We ran rev-vdW-DF2 on ordered Ge₀.₂₅Sn₀.₇₅S₁.₅Te₀.₅ (P3m1) and found that its density of states within about 0.4 eV of the Fermi level is 0.353 states/eV per atom.